Calculated properties

Calculations on tetrakis(dimethylamido)hafnium adsorbed on clean NiAl (110) facet (A = 0.92 nm² per cell) with transition-state theory on rev-vdW-DF2//r2SCAN+rVV10 (remark: not checked against measurements; crowded by its periodic images) yield an Arrhenius Ea for molecular desorption at 250 °C of 2.00 eV, a log10 of the molecular desorption rate constant in s⁻¹ at 150 °C of -0.3, a log10 of the molecular desorption rate constant in s⁻¹ at 250 °C of 4.3, a log10 of the molecular desorption rate constant in s⁻¹ at 350 °C of 7.3 and a log10 of the molecular desorption rate constant in s⁻¹ at 450 °C of 9.5.
With transition-state theory on rev-vdW-DF2//r2SCAN+rVV10, we obtain for RuO4 adsorbed on a full inhibitor layer of benzenethiol (bound by PhSH → C6H5* + S* + ½ H2; 1.9 per nm²) on bare Ru(0001) (1.57 nm² cell) (remark: not checked against measurements; the inhibitors move aside, over an unknown barrier; with estimated vibrations) an Arrhenius Ea for molecular desorption at 250 °C of 2.43 eV, a log10 of the molecular desorption rate constant in s⁻¹ at 150 °C of -11.2, a log10 of the molecular desorption rate constant in s⁻¹ at 250 °C of -5.7 and a log10 of the molecular desorption rate constant in s⁻¹ at 350 °C of -1.9.
Calculations on Mo(CO)6 adsorbed on a full inhibitor layer of methanesulfonic acid (bound by MeSO3H + OH* → CH3SO3* + H2O; 3.4 per nm²), less one molecule per cell, on amorphous SiO2 with 4.1 OH per nm² (1.45 nm² cell) with transition-state theory on optB88-vdW//r2SCAN+rVV10 (remark: not checked against measurements; one patch of a glass that a learned potential made; the slab has a lower form; with estimated vibrations) yield an Arrhenius Ea for molecular desorption at 250 °C of 1.00 eV, a log10 of the molecular desorption rate constant in s⁻¹ at 150 °C of 4.5, a log10 of the molecular desorption rate constant in s⁻¹ at 250 °C of 6.8 and a log10 of the molecular desorption rate constant in s⁻¹ at 350 °C of 8.3.
Calculations on Mo(CO)6 adsorbed on a full inhibitor layer of butylphosphonic acid (bound by BuPO3H2 + OH* → PC4H10O3* + H2O; 5.4 per nm²) on a-Al₂O₃ slab with 7.2 surface OH per nm² (A = 1.11 nm² per cell) with transition-state theory on r2SCAN+rVV10 (remark: not checked against measurements; one patch of a glass that a learned potential made; the reference layer relaxed to a lower form; the slab has a lower form; with estimated vibrations) yield an Arrhenius Ea for molecular desorption at 250 °C of 0.36 eV, a log10(A_des / s⁻¹) for molecular desorption at 250 °C of 16.4, a log10 of the molecular desorption rate constant in s⁻¹ at 150 °C of 12.1 and a log10 of the molecular desorption rate constant in s⁻¹ at 250 °C of 13.0.
With transition-state theory on r2SCAN+rVV10, we obtain for bis(acetylacetonato)dioxomolybdenum adsorbed on amorphous MoO₃ with 4.1 OH/nm² (model of the native oxide on Mo) (A = 1.46 nm² per cell) (remark: not checked against measurements; one patch of a glass that a learned potential made) an Arrhenius Ea for molecular desorption at 250 °C of 1.67 eV, a log10(A_des / s⁻¹) for molecular desorption at 250 °C of 19.2, a log10 of the molecular desorption rate constant in s⁻¹ at 150 °C of -0.7, a log10 of the molecular desorption rate constant in s⁻¹ at 250 °C of 3.1, a log10 of the molecular desorption rate constant in s⁻¹ at 350 °C of 5.7 and a log10 of the molecular desorption rate constant in s⁻¹ at 450 °C of 7.5.
Calculations on MoO2Cl2 adsorbed on a full inhibitor layer of C6H6 (bound by C6H6 → C6H5* + ½ H2; 2.6 per nm²) on bare Mo(110) (1.54 nm² cell) with transition-state theory on optB88-vdW//r2SCAN+rVV10 (remark: not checked against measurements; it binds more strongly between the inhibitors; with estimated vibrations) yield an Arrhenius Ea for molecular desorption at 400 °C of 1.36 eV, a log10 of the molecular desorption rate constant in s⁻¹ at 250 °C of 5.1, a log10 of the molecular desorption rate constant in s⁻¹ at 400 °C of 8.0 and a log10 of the molecular desorption rate constant in s⁻¹ at 550 °C of 9.9.
With transition-state theory on r2SCAN+rVV10, we obtain for 1-hexyne adsorbed on clean (111) facet of Cu (A = 0.88 nm² per cell) an Arrhenius Ea for molecular desorption at 250 °C of 2.00 eV, a log10(A_des / s⁻¹) for molecular desorption at 250 °C of 18.9, a log10 of the molecular desorption rate constant in s⁻¹ at 150 °C of -4.9, a log10 of the molecular desorption rate constant in s⁻¹ at 250 °C of -0.3, a log10 of the molecular desorption rate constant in s⁻¹ at 350 °C of 2.8 and a log10 of the molecular desorption rate constant in s⁻¹ at 450 °C of 5.0.
With transition-state theory on HSE06-D3(BJ)//r2SCAN+rVV10, we obtain for RuO4 adsorbed on a full inhibitor layer of 2,2,6,6-tetramethyl-3,5-heptanedione (enol) (bound by Hthd + NH2* → C11H19O2* + NH3; 1.7 per nm²), less one molecule per cell, on a-Si₃N₄ slab terminated by NH₂ (4.3 nm⁻²) and NH (4.3 nm⁻²) (A = 1.16 nm² per cell) (remark: not checked against measurements; one patch of a glass that a learned potential made; the reference layer relaxed to a lower form; the slab has a lower form; with estimated vibrations) an Arrhenius Ea for molecular desorption at 250 °C of 0.60 eV, a log10 of the molecular desorption rate constant in s⁻¹ at 150 °C of 8.2, a log10 of the molecular desorption rate constant in s⁻¹ at 250 °C of 9.6 and a log10 of the molecular desorption rate constant in s⁻¹ at 350 °C of 10.5.
With transition-state theory on rev-vdW-DF2//r2SCAN+rVV10, we obtain for bis(ethylcyclopentadienyl)ruthenium adsorbed on a full inhibitor layer of bis(dimethylamino)dimethylsilane (bound by SiMe2(NMe2)2 + H* → SiC4H12N* + C2H7N; 2.0 per nm²), less one molecule per cell, on a-TiO₂ slab with 4.1 surface OH per nm² (A = 1.46 nm² per cell) (remark: not checked against measurements; one patch of a glass that a learned potential made; with estimated vibrations) an Arrhenius Ea for molecular desorption at 250 °C of 0.79 eV, a log10 of the molecular desorption rate constant in s⁻¹ at 150 °C of 8.8, a log10 of the molecular desorption rate constant in s⁻¹ at 250 °C of 10.7 and a log10 of the molecular desorption rate constant in s⁻¹ at 350 °C of 11.9.
With transition-state theory on optB88-vdW//r2SCAN+rVV10, we obtain for trichloro(propyl)silane adsorbed on clean TiN (100) facet (A = 1.16 nm² per cell) (remark: not checked against measurements) an Arrhenius Ea for molecular desorption at 250 °C of 1.71 eV, a log10 of the molecular desorption rate constant in s⁻¹ at 150 °C of -1.7, a log10 of the molecular desorption rate constant in s⁻¹ at 250 °C of 2.2, a log10 of the molecular desorption rate constant in s⁻¹ at 350 °C of 4.9 and a log10 of the molecular desorption rate constant in s⁻¹ at 450 °C of 6.7.
With transition-state theory on HSE06-D3(BJ)//r2SCAN+rVV10, we obtain for tricarbonyl(trimethylenemethane)ruthenium adsorbed on a full inhibitor layer of (dimethylamino)trimethylsilane (bound by SiMe3(NMe2) + H* → SiC3H9* + C2H7N; 2.5 per nm²), less one molecule per cell, on amorphous HfO2 with 6.7 OH per nm² (1.19 nm² cell) (remark: not checked against measurements; one patch of a glass that a learned potential made; with estimated vibrations) an Arrhenius Ea for molecular desorption at 250 °C of 0.80 eV, a log10 of the molecular desorption rate constant in s⁻¹ at 150 °C of 8.0, a log10 of the molecular desorption rate constant in s⁻¹ at 250 °C of 9.9 and a log10 of the molecular desorption rate constant in s⁻¹ at 350 °C of 11.1.
Calculations on MoO2Cl2 adsorbed on a-Ta₂O₅ slab with 4.7 surface OH per nm² (A = 1.27 nm² per cell) with transition-state theory on rev-vdW-DF2//r2SCAN+rVV10 (remark: not checked against measurements; includes a surface proton's move; one patch of a glass that a learned potential made; the slab has a lower form) yield an Arrhenius Ea for molecular desorption at 250 °C of 1.46 eV, a log10 of the molecular desorption rate constant in s⁻¹ at 150 °C of 1.2, a log10 of the molecular desorption rate constant in s⁻¹ at 250 °C of 4.6, a log10 of the molecular desorption rate constant in s⁻¹ at 350 °C of 6.8 and a log10 of the molecular desorption rate constant in s⁻¹ at 450 °C of 8.5.
Calculations on MoOF4 adsorbed on a full inhibitor layer of butanethiol (bound by BuSH → C4H9* + S* + ½ H2; 2.7 per nm²), less one molecule per cell, on clean (110) facet of W (A = 1.48 nm² per cell) with transition-state theory on optB88-vdW//r2SCAN+rVV10 (remark: not checked against measurements; with estimated vibrations) yield an Arrhenius Ea for molecular desorption at 400 °C of 3.49 eV, a log10 of the molecular desorption rate constant in s⁻¹ at 250 °C of -15.2, a log10 of the molecular desorption rate constant in s⁻¹ at 400 °C of -7.6 and a log10 of the molecular desorption rate constant in s⁻¹ at 550 °C of -2.9.
Calculations on HfCl4 adsorbed on a full inhibitor layer of bis(dimethylamino)dimethylsilane (bound by SiMe2(NMe2)2 + 2 H* → SiC4H13N* + C2H7N; 2.0 per nm²) on amorphous WO₃ surface bearing 4.1 OH groups per square nanometer, a model of the native oxide on W metal (A = 1.46 nm² per cell) with transition-state theory on rev-vdW-DF2//r2SCAN+rVV10 (remark: not checked against measurements; one patch of a glass that a learned potential made; other bonds change too; with estimated vibrations) yield an Arrhenius Ea for molecular desorption at 250 °C of 1.10 eV, a log10 of the molecular desorption rate constant in s⁻¹ at 150 °C of 4.7, a log10 of the molecular desorption rate constant in s⁻¹ at 250 °C of 7.2 and a log10 of the molecular desorption rate constant in s⁻¹ at 350 °C of 8.9.
With transition-state theory on rev-vdW-DF2//r2SCAN+rVV10, we obtain for ethanol adsorbed on Cu₂O(100) slab with 5.6 bridge-bonded OH per nm² (native Cu oxide model) (A = 1.43 nm² per cell) (remark: not checked against measurements) an Arrhenius Ea for molecular desorption at 250 °C of 0.56 eV, a log10 of the molecular desorption rate constant in s⁻¹ at 150 °C of 9.8, a log10 of the molecular desorption rate constant in s⁻¹ at 250 °C of 11.1, a log10 of the molecular desorption rate constant in s⁻¹ at 350 °C of 12.0 and a log10 of the molecular desorption rate constant in s⁻¹ at 450 °C of 12.6.
With transition-state theory on rev-vdW-DF2//r2SCAN+rVV10, we obtain for ethanol adsorbed on bare (001) face of TiSi₂ in the C54 structure (Strukturbericht notation) (A = 1.57 nm² per cell) (remark: not checked against measurements; the slab has a lower form) an Arrhenius Ea for molecular desorption at 250 °C of 1.04 eV, a log10 of the molecular desorption rate constant in s⁻¹ at 150 °C of 3.8, a log10 of the molecular desorption rate constant in s⁻¹ at 250 °C of 6.2, a log10 of the molecular desorption rate constant in s⁻¹ at 350 °C of 7.8 and a log10 of the molecular desorption rate constant in s⁻¹ at 450 °C of 8.9.
Calculations on bis(ethylcyclopentadienyl)ruthenium adsorbed on wurtzite CoO(0001) with 5.7 bridging OH per nm² (a model of cobalt's native oxide) (1.40 nm² cell) with transition-state theory on optB88-vdW//r2SCAN+rVV10 (remark: not checked against measurements; this method nearly closes the oxide's gap) yield an Arrhenius Ea for molecular desorption at 250 °C of 1.01 eV, a log10 of the molecular desorption rate constant in s⁻¹ at 150 °C of 5.4, a log10 of the molecular desorption rate constant in s⁻¹ at 250 °C of 7.8, a log10 of the molecular desorption rate constant in s⁻¹ at 350 °C of 9.3 and a log10 of the molecular desorption rate constant in s⁻¹ at 450 °C of 10.4.
Calculations on Ge2H6 adsorbed on bare Si0.5Ge0.5(100), with buckled dimers (p(2×2)) (1.22 nm² cell) with transition-state theory on HSE06-D3(BJ)//r2SCAN+rVV10 (remark: not checked against measurements; one random arrangement of the alloy) yield an Arrhenius Ea for molecular desorption at 250 °C of 0.81 eV, a log10 of the molecular desorption rate constant in s⁻¹ at 150 °C of 6.4, a log10 of the molecular desorption rate constant in s⁻¹ at 250 °C of 8.3, a log10 of the molecular desorption rate constant in s⁻¹ at 350 °C of 9.5 and a log10 of the molecular desorption rate constant in s⁻¹ at 450 °C of 10.4.